Calculations on rhombohedral Sr2BN2Br (#166) with optB86b-vdW yield a D_calc of 3.79 g/cm³ and an energy above the convex hull of competing phases of -31 meV per atom. Experimentally, Sr2BN2Br (trigonal) has a density of 3.77 g/cm³ (X-ray density).
Calculations on rhombohedral LiF (#160) with DFT-r2SCAN yield an enthalpy of formation of -3.13 eV per atom. When LiF (Fm-3m) is measured, the formation enthalpy is -145.57 kcal/mol (298 K).
Calculations on orthorhombic YbNiC2 (#38) with DFT-r2SCAN yield a cell volume per atom of 11.9 Å3/atom.
Calculations on RbBS8 (C2) with r2SCAN+rVV10 yield a theoretical lowest direct bandgap of 2.00 eV.
With DFT-HSE06, we obtain for rhombohedral K2Pt3O4 (#166) a theoretical lowest direct bandgap of 3.05 eV.
With DFT-PBEsol, we obtain for KBa2Ge2Cl (Cmmm) an electrical resistivity of a square nanowire 8 nm wide at room temperature of 62.5 μΩ cm.
With r2SCAN, for the best-conducting or the mean polarisation, we obtain for Ca2ZnGa3 (P6/mmm) an energy of the lowest-lying plasmon mode for the most conducting or the mean polarization of 13.04 eV.
Calculations on rhombohedral NaInO2 (#166) with DFT-r2SCAN yield an enthalpy of formation of -1.87 eV per atom.
Calculations on trigonal Sn2Sb2Te5 (#164) with optB86b-vdW yield a D_calc of 6.38 g/cm³ and an energy above the convex hull of competing phases of 2 meV per atom.
Calculations on cubic SrYS2 (#227) with r2SCAN, for the best-conducting or the mean polarisation yield an energy of the lowest-lying plasmon mode for the most conducting or the mean polarization of 2.13 eV.
Calculations on orthorhombic OsSbP (#31) (temperature: 300) with Boltzmann equation in PET-MAD, on a structure that the potential relaxed and DFT didn't yield a wave-like tunneling fraction of κL at room temperature from the Boltzmann transport equation with a machine learning potential of 0.0 %, a four-phonon scattering fraction for heat-carrying phonons at room temperature (BTE, MLIP) of 6 % and a Λ50 at room temperature (phonon BTE, MLIP) of 105.2 nm.
With r2SCAN+rVV10, we obtain for rhombohedral KLaTe2 (#166) a magnetic moment per atom of 0.00 μ_B/atom.
With Slack's formula on r2SCAN's elastic constants, we obtain for orthorhombic LaIrS3 (#63) a κ_lat at room temperature from Slack's equation of 6.9 W/(m K).
Calculations on triclinic BaPbF6 (#2) with DFT-r2SCAN yield a magnetic moment per atom of 0.00 μ_B/atom.
With DFT-r2SCAN, we obtain for rhombohedral La3GaN (#167) a r2SCAN resistivity of a square wire of width 8 nm at room temperature of 90.1 μΩ cm.
Calculations on monoclinic NaHS (#11) with DFT-r2SCAN yield a cell volume per atom of 17.0 Å3/atom.